Computed values

BSiPN4 in R3, rhombohedral, +4.5% (10-10) biaxial strain
functional: PBEsol+D3(BJ)
calculated band gap: 3.71 eV